formula & symmetry & functional & remark & result \\
\hline
In6Al6SbAs11 & P2221 & r2SCAN+rVV10 & - & energy relative to competing phases 19 meV/atom \\
Mg2Cr8Ir4Pd9Ag & P4/mmm & r²SCAN & - & energy relative to competing phases -1 meV/atom; Fermi-level density of states 0.47 per eV per atom \\
CsAgSiTe3 & C2/m & r2SCAN+rVV10 & - & energy relative to competing phases 44 meV/atom \\
LiMgSn2Ta3WO16 & P-421m & r²SCAN & - & energy relative to competing phases 18 meV/atom \\
PtSi & I4/mcm & r²SCAN & - & energy relative to competing phases 88 meV/atom; Fermi-level density of states 0.15 per eV per atom \\
SmPt3Ge & P4/nmm & r²SCAN & - & energy relative to competing phases 19 meV/atom; Fermi-level density of states 0.42 per eV per atom \\
PbNd6O4(PO4)4 & P-1 & HSE & with spin-orbit coupling & energy relative to competing phases 43 meV/atom \\
In15IrV15AsO64 & P1 & r²SCAN & - & energy relative to competing phases 58 meV/atom \\
TlLa16Ir15O48 & P-1 & r2SCANh & with spin-orbit coupling & energy relative to competing phases 51 meV/atom \\
ZnAlPSe & R3m & r2SCAN+rVV10 & - & energy relative to competing phases 18 meV/atom \\
Ba4Mn4MoO3(PO4)(P2O7)3 & P1 & r2SCAN+U & - & energy relative to competing phases 27 meV/atom \\
Hf6Pd4Pt4Al3Sn3 & P-4m2 & r²SCAN & with spin-orbit coupling & energy relative to competing phases 41 meV/atom \\
FeGa7(BAs4O16)(AsO4)5 & C2 & r2SCAN+U & - & energy relative to competing phases 14 meV/atom \\
Sc7As3S6 & P-31m & r²SCAN & - & energy relative to competing phases 19 meV/atom \\
Lu3BiS6 & Ia-3 & r²SCAN & with spin-orbit coupling & energy relative to competing phases 35 meV/atom \\
LiMg4RhF12 & I4_1md & r²SCAN & - & energy relative to competing phases 18 meV/atom \\